Calculated properties

[r2SCAN] tetragonal Ag₂InBSe₄ (#82): V/N = 23.5 Å³/atom
[Boltzmann equation in r2SCAN] tetragonal Ba₂InO₃F (#129): mean phonon Γ/ω at room temperature (r2SCAN BTE) = 8.93 %
[HSE06] rhombohedral CdGa₄Sb₄S (#160): highest principal lattice thermal conductivity at room temperature from the Peierls–Boltzmann equation with the HSE06 hybrid functional = 13.03 W/m-K, ΔκL/κL from natural to isotopically pure composition (HSE06, 300 K) = 1.6 %
[AMSET without the carriers' screening of phonons (r2SCAN's bands fitted to HSE06's, with spin-orbit coupling)] orthorhombic ordered Mg₀.₅Hg₀.₅Se (#31), temperature: 600, bands: hse06, carriers: electrons, doping: 19: n-type carrier mobility at 600 K computed with AMSET = 75 cm²/Vs, AMSET-calculated n-type mobility at 600 K along the axis with the second-highest mobility = 72 cm²/Vs, polar optical phonon (POP) fraction of intrinsic electron scattering at 600 K = 98 %, Fröhlich scattering rate for electrons in the pristine material at 600 K = 143.2 per ps, electron mobility at n = 10¹⁹ cm⁻³ and 600 K (AMSET) = 64 cm²/Vs, σ (AMSET, ne = 10¹⁹ cm⁻³, T = 600 K) = 102 S/cm